## cubic O1 Sc1 Y3 (Pm3̄m, no. 221)
r2SCAN-L results
electronic density of states near the Fermi level (within about 0.4 eV): 1.240 states/eV per atom

## tetragonal Ca2 Cu4 Ga3 Si1 (P4̄m2, no. 115), substitutional gold impurity at the copper site (Au_{Cu}) (site 1 of 3), dopant: Au, 25%
DFT-HSE06 results
remark: doubtful
electronic density of states near the Fermi level (within about 0.4 eV): 0.329 states/eV per atom

## monoclinic C2 N6 Nb3 Ti5 (Pm, no. 6)
DFT-PBEsol results
electronic density of states near the Fermi level (within about 0.4 eV): 0.390 states/eV per atom

## Be12Au (I4/mmm)
optB86b-vdW results
electronic density of states near the Fermi level (within about 0.4 eV): 0.234 states/eV per atom

## Sr2Rh4ZnSn3 (P-4m2), Al substituting for Sn (5-fold site), 16.7% Al
DFT-r2SCAN results
electronic density of states near the Fermi level (within about 0.4 eV): 0.428 states/eV per atom

## trigonal Ag7 Al1 Au3 (P3, no. 143)
DFT-r2SCAN results
electronic density of states near the Fermi level (within about 0.4 eV): 0.269 states/eV per atom

## trigonal Pt1 S2 Se2 Ta1 (P3m1, no. 156), neutral tantalum vacancy defect (Vac_{Ta}), supercell of 24 atoms
rVV10 results
electronic density of states near the Fermi level (within about 0.4 eV): 0.355 states/eV per atom

## hexagonal Al2 Hf6 Ru1 (P6̄2m, no. 189), neutral ruthenium-on-aluminum antisite defect (Ru_{Al}), supercell of 27 atoms
DFT (LDA) results
electronic density of states near the Fermi level (within about 0.4 eV): 1.001 states/eV per atom

## monoclinic C2 N1 O3 Ti6 (C2/m, no. 12)
SG4 results
electronic density of states near the Fermi level (within about 0.4 eV): 0.410 states/eV per atom

## ScTi2Pt9 (P4/mmm), neutral H interstitial, 24-atom cell
DFT-r2SCAN results
electronic density of states near the Fermi level (within about 0.4 eV): 0.315 states/eV per atom

## monoclinic ordered Sn₀.₆Si₀.₄ (Cm, no. 8)
DFT-PBEsol results
electronic density of states near the Fermi level (within about 0.4 eV): 0.172 states/eV per atom

## ZrPd3Ge2 (Pmc21), Al substituting for Ge (next to 8 Pd and 1 Zr), 1 in 8
DFT-HSE06 results
electronic density of states near the Fermi level (within about 0.4 eV): 0.387 states/eV per atom

## monoclinic P1 Sn1 Te2 Y4 (P2/m, no. 10)
DFT-r2SCAN results
electronic density of states near the Fermi level (within about 0.4 eV): 0.292 states/eV per atom

## tetragonal As3 Ge1 Hf2 (P4̄m2, no. 115), neutral hafnium vacancy defect (Vac_{Hf}), supercell of 24 atoms
optB86b-vdW results
remark: doubtful: the average over energy may be far from the value at the Fermi level itself, and can even change the other way
electronic density of states near the Fermi level (within about 0.4 eV): 0.382 states/eV per atom

## tetragonal N5 Ti2 V1 Zr2 (I4mm, no. 107), neutral vanadium-on-zirconium antisite defect (site 1 of 2), supercell of 50 atoms
r2SCAN+D3(BJ)-ATM results
electronic density of states near the Fermi level (within about 0.4 eV): 0.444 states/eV per atom
spin polarization P close to the Fermi level: 15.86 %
net spin magnetisation per cell: 10.69 μB
maximum atom-resolved spin moment: 1.682 μB

## Hf5In3 (P63/mcm), Ta substituting for Hf (8-fold site), 1 in 20
MS0 results
electronic density of states near the Fermi level (within about 0.4 eV): 0.811 states/eV per atom